At the RPBE level, a single Ir adatom on Ir(111) with a 3:1 Ir:Zn mixed surface layer (remark: not checked against measurements; the added element's arrangement is assumed) shows a hopping diffusion barrier E_hop along the lowest-barrier direction of 0.770 eV and an exchange diffusion barrier with a surface atom of 1.147 eV.
According to DFT-PBEsol, a single Ru adatom on Mg-substituted Mo(110) (Mg in 1/4 of the top layer) (remark: not checked against measurements; the added element's arrangement is assumed) has a hopping diffusion barrier E_hop along the lowest-barrier direction of 1.767 eV and an exchange diffusion barrier with a surface atom of 1.698 eV.
At the DFT-PBEsol level, an isolated Ru adatom on graphene (remark: the same calculation in r2SCAN+rVV10 missed its lab check on barriers) shows a hopping diffusion barrier E_hop along the lowest-barrier direction of 0.809 eV.
At the HSE06//r²SCAN+rVV10 level, an isolated Mo atom on Cl–Si(111) with one Cl bonded to every outermost Si atom (remark: the same calculation in r2SCAN+rVV10 missed its lab check on barriers; it has partly or wholly broken a bond of the surface; assumes that the spin changes freely along the path) shows a hopping diffusion barrier E_hop along the lowest-barrier direction of 0.665 eV.
According to RPBE, a single Ru adatom on Cu(100) with Ti in a quarter of its top layer (remark: not checked against measurements; the adatom is metastable, as it's lower once it enters or rearranges the surface; the added element's arrangement is assumed) has a hopping diffusion barrier E_hop along the lowest-barrier direction of 1.105 eV.
At the HSE06//r²SCAN+rVV10 level, a single W adatom on clean α-Al2O3(0001) (remark: the same calculation in r2SCAN+rVV10 missed its lab check on barriers; assumes that the spin changes freely along the path) shows a hopping diffusion barrier E_hop along the lowest-barrier direction of 0.783 eV.
At the DFT-PBEsol level, a single Mo adatom on Mg-substituted W(110) (Mg in 1/4 of the top layer) (remark: not checked against measurements; the added element's arrangement is assumed) shows a hopping diffusion barrier E_hop along the lowest-barrier direction of 2.367 eV and an exchange diffusion barrier with a surface atom of 2.246 eV.
At the r²SCAN+rVV10 level, Mo/Ru(0001) (single Mo adatom, 0.25 ML C) (remark: not checked against measurements; the added element's arrangement is assumed) shows a hopping diffusion barrier E_hop along the lowest-barrier direction of 0.570 eV.
At the RPBE level, a Mo adatom on Ti(0001) (remark: the same calculation in r2SCAN+rVV10 missed its lab check on barriers; functionals disagree on its spin) shows a hopping diffusion barrier E_hop along the lowest-barrier direction of 0.152 eV and an exchange diffusion barrier with a surface atom of 0.973 eV.
At the r²SCAN+rVV10 level, a single Ru adatom on Cu-substituted Ta(110) (Cu in 1/4 of the top layer) (remark: not checked against measurements; the added element's arrangement is assumed) shows a hopping diffusion barrier E_hop along the lowest-barrier direction of 1.094 eV and an exchange diffusion barrier with a surface atom of 0.593 eV.
At the RPBE level, an Al adatom on Co(0001) (remark: the same calculation in r2SCAN+rVV10 missed its lab check on barriers) shows a hopping diffusion barrier E_hop along the lowest-barrier direction of 0.038 eV.
According to r²SCAN+rVV10, a single Rh adatom on Rh(111) with a 3:1 Rh:Co mixed surface layer (remark: not checked against measurements; the added element's arrangement is assumed) has a hopping diffusion barrier E_hop along the lowest-barrier direction of 0.473 eV.
At the rev-vdW-DF2 level, a single C adatom on uncoated TaC(100) (remark: the same calculation in r2SCAN+rVV10 missed its lab check on barriers) shows a hopping diffusion barrier E_hop along the lowest-barrier direction of 0.825 eV.
According to DFT-PBEsol, a single Ir adatom on uncoated AlN(10-10) (remark: the same calculation in r2SCAN+rVV10 missed its lab check on barriers; assumes that the spin changes freely along the path) has a hopping diffusion barrier E_hop along the lowest-barrier direction of 0.559 eV and a hopping barrier in the direction with the second-lowest diffusion barrier of 1.846 eV.
According to HSE06//r²SCAN+rVV10, a single Cu adatom on monolayer MoS2 under 3% of biaxial tension (remark: the same calculation in r2SCAN+rVV10 missed its lab check on barriers; the program warned about an electronic state; may depend on the cell and k-mesh) has a hopping diffusion barrier E_hop along the lowest-barrier direction of 0.368 eV.
At the RPBE level, a single Zn adatom on uncoated TiN(100) (remark: the same calculation in r2SCAN+rVV10 missed its lab check on barriers; the program warned about an electronic state) shows a hopping diffusion barrier E_hop along the lowest-barrier direction of 0.018 eV.
At the RPBE level, a single Mo adatom on bare CoSi2(111), ending in a Si-Co-Si trilayer (remark: the same calculation in r2SCAN+rVV10 missed its lab check on barriers) shows a hopping diffusion barrier E_hop along the lowest-barrier direction of 2.420 eV.
At the r²SCAN+rVV10 level, a single Mo adatom on clean NiSi(010) (Pnma setting with b as the shortest axis) (remark: this method missed its lab check on barriers; the thin slab distorts; the surface is metastable, as it has a lower form) shows a hopping diffusion barrier E_hop along the lowest-barrier direction of 1.783 eV.
At the HSE06//r²SCAN+rVV10 level, a single Ir adatom on bare GaN(10-10) (remark: the same calculation in r2SCAN+rVV10 missed its lab check on barriers; assumes that the spin changes freely along the path) shows a hopping diffusion barrier E_hop along the lowest-barrier direction of 0.793 eV and a hopping barrier in the direction with the second-lowest diffusion barrier of 1.669 eV.
According to rev-vdW-DF2, a single W adatom on monolayer h-BN (remark: the same calculation in r2SCAN+rVV10 missed its lab check on barriers) has a hopping diffusion barrier E_hop along the lowest-barrier direction of 0.008 eV.
According to rev-vdW-DF2, a single Rh adatom on bare tetragonal W2N(001), of the β-Mo2N type (remark: the same calculation in r2SCAN+rVV10 missed its lab check on barriers; the surface is metastable, as it has a lower form) has a hopping diffusion barrier E_hop along the lowest-barrier direction of 1.193 eV and a hopping barrier in the direction with the second-lowest diffusion barrier of 1.256 eV.